* BaHg in Pm-3m: optB86b-vdW average volume per atom 34.7 A^3/atom
* GaAlAs2 in P3m1, no. 156, (0001)-plane biaxial strain: +1.5%: DFT-PBEsol (remark: doubtful) maximum distance from As to its first-shell neighbors 2.489 Å
* Sn2SSe, sheet: SCAN theoretical bandgap 1.14 eV
* YLuSi2O7 in C2, no. 5: DFT-r2SCAN average nearest-neighbor distance at the 6-coordinate Lu site 2.229 Å
* Ti2Si3C5 in P3m1, no. 156, pressure: 10 GPa: DFT-HSE06 theoretical Eg (direct) 2.035 eV
* InAl3N4 in Pm, no. 6, in the unit cell of InGa3N4: DFT-PBE (remark: without LO-TO splitting) top zone-centre optical mode 689 cm⁻¹
* AlGa2N3 in Imm2, +1% biaxial strain in the (001) plane: rev-vdW-DF2 average volume per atom 11.3 A^3/atom
* PbFe2ZrO6 in R3, no. 146, -1% strain applied along the [0001] axis: DFT-PBE (remark: doubtful) hole eff. mass (directional harmonic avg.) 1.645 m_0
* Na2Li6MnO6 in P6_3cm, no. 185: PBE+U E_form -1.92 eV per atom
* nickel monogermanide in P2_13, no. 198: RPBE DOS near EF (about ±0.2 eV) 0.384 states/eV per atom
* zinc-blende gallium mononitride, (110)-plane biaxial strain: -2.4%: DFT (LDA) theoretical Eg (direct) 1.857 eV [expt.: unstrained GaN (zincblende, F-43m): band gap = 3.23 eV (298 K)]
* In3AsSb2 in I-4m2, no. 119, (001)-plane biaxial strain: +0.75%: PET-MAD-S 1.6 (machine-learned potential) total energy per atom referenced to zero strain 0.703 meV atom⁻¹, mean biaxial stress (tension positive) 0.461 GPa
* Pt6Ge2Si in P-6, no. 174: PET-OMat-S (machine-learned potential) bulk modulus K 179 GPa
* ScBN2 in P3m1, no. 156: DFT-PBE (remark: doubtful: the cell is unstable against strain in DFT) C11 -17680 GPa, C12 17970 GPa, C13 140.1 GPa, C33 392.4 GPa, C44 -1734 GPa
* SbVTe4 in P-6m2: PBE+D3(BJ) volumetric mass density 7.090 g/cm³, average distance from each atom to its closest neighbor 2.870 Å, lattice parameter along the a axis 3.618 Å, c 14.12 Å, average nearest-neighbor distance at the 3-coordinate Te site 2.870 Å
* nickelous oxide in R-3m, no. 166, (11-20)-plane biaxial strain: +2.4%: DFT-PBEsol c 7.260 Å, volumetric mass density 6.938 g/cm³, average distance from each atom to its closest neighbor 2.059 Å, shortest center-to-vertex distance in the Ni coordination polyhedron 2.059 Å, maximum distance from Ni to its first-shell neighbors 2.109 Å, relative change in the (11-20) interplanar spacing -2.498 % [expt.: unstrained NiO (trigonal, R-3m): density = 6.79 g/cm³ (296 K, X-ray density); unstrained NiO (β, trigonal, R-3m): a = 2.952, c = 7.243 Å]
* tetragonal barium metatitanate: MS2 theoretical Eg (direct) 2.280 eV [expt.: smallest direct gap = 3.13 eV (tetragonal, single crystal, 298 K, from k^2 extrapolation, optical absorption edge)]
* bismuth sulphide, sheet, in-plane εxx = εyy = -1%: WC average electron effective mass 0.15 m_0
* Ag2PdH4 in I4/mmm, no. 139: PET-OMat-S (machine-learned potential) average volume per atom 10.7 A^3/atom
* HfTa5C6 in P-3m1, no. 164: DFT-r2SCAN DOS near EF (about ±0.4 eV) 0.283 states/eV per atom
* NaAgO in I4/mmm, no. 139, +1% strain applied along the [001] axis: DFT-PBE εs 6.7
* SrY in Cmmm: DFT-PBEsol volumetric mass density 3.842 g/cm³, average distance from each atom to its closest neighbor 3.633 Å, lattice parameter along the a axis 4.075 Å, b lattice parameter 6.017 Å, c 6.223 Å, average nearest-neighbor distance at the 8-coordinate Y site 3.676 Å
* RuNiCoAl2 in I4mm, no. 107: DFT-PBE E_form -0.25 eV per atom
* TaSn2Se6 in P-3m1: PBE+D3(BJ) average volume per atom 24.1 A^3/atom
* CuIn5S4Se4 in Cmm2, no. 35: DFT-r2SCAN theoretical Eg (direct) 0.521 eV
* CdBe4SSe4 in Imm2: DFT-PBEsol theoretical Eg (direct) 2.256 eV
* CrTaS4 in P-6m2, +3% biaxial strain in the (0001) plane: DFT-r2SCAN DOS near EF (about ±0.2 eV) 0.510 states/eV per atom
* TiNbCSi in R3m, no. 160: vdW-DF2 theoretical bandgap 0.00 eV
* Al2PAs in R3m, no. 160: DFT-PBE lowest optical phonon frequency at Γ (imaginary shown as negative) 90.09 cm⁻¹
* CoAu2Cu3 in P2/m, +0.5% biaxial strain in the (001) plane: DFT-PBE maximum distance from Cu to its first-shell neighbors 2.756 Å, relative change in the (001) interplanar spacing -0.390 %
* Au2AgInSn4 in Pmn2_1, no. 31, pressure: 0.5 GPa: CHGNet 0.3.0 (machine-learned potential) average volume per atom 24.8 A^3/atom
* Hf2TiSiO8 in I-4m2, no. 119: PBE+U hole eff. mass (directional harmonic avg.) 4.870 m_0